First-principles data

Calculations on BaNi2Al9 [P6/mmm] with DFT-r2SCAN yield an Eliashberg coupling constant λ of 0.42, a percentage of the electron-phonon coupling constant λ from the three lowest branches of 22 %, a superconducting critical temperature T_c of 0.45 K, a superconducting Tc from anisotropic theory of 0.48 K, a McMillan T_c of 0.55 K and a Tc (Allen-Dynes) of 0.56 K.
With r2SCAN+rVV10 and r2SCAN, we obtain for BaAg₂SnTeS₃ [P1] a frequency of the most intense Raman mode of 329 cm-1, an area percentage of the strongest Raman peak of 33, a scattering efficiency of the strongest Raman line of 4700 ×10⁻⁹ per cm per sr, a Raman efficiency summed over all modes of 14000 ×10⁻⁹ per cm per sr and a mean optical dielectric constant of 6.88.